Calculated properties

| Crystal | Case | Theory | Closest-contact distance between adsorbate Br and surface F atoms not bonded to each other [angstrom] |
|---|---|---|---|
| atomic Br adsorbed on fluorinated α-Al2O3(0001), with 15.3 bridging F per nm² | coverage 0.73 per nm² | r2SCAN+rVV10 | 2.99 |